r2SCAN run on O-covered fcc Cu(110), 12.9 O atoms nm⁻², random deposition followed by annealing, sample-averaged (N = 2), 108 Å² surface area per cell (remark: some of the deposited atoms didn't stay) finished: average interfacial Cu-O bond length (added atoms to substrate) = 1.92 Å